r²SCAN ΔSCF on r²SCAN+rVV10 geometries gives a surface Si atom (bonded to 4 Si; 0.1 Å above the adsorbate-free surface's top heavy atom) beside reacted AlMe3 (split into C2H6Al (on Si) and CH3 (on Si)) on bare Si(111) reconstructed 2×2 with adatoms and rest atoms (adsorbed at an areal density of 0.65/nm²) (remark: its lab check passed, but had no case like this; the real surface's full reconstruction is left out; other products may be lower) a Si 2p3/2 BE (vs. E_vac of the adsorbate-free surface, one-point calibration to experiment) of 104.42 eV, an E_B(Si 2p3/2) − E_B(substrate Si 2p3/2) of 0.34 eV, an initial-state part of BE(Si 2p3/2) − BE(substrate Si 2p3/2) of 0.59 eV and a final-state contribution to the Si 2p3/2 core-level shift relative to the substrate peak of -0.25 eV.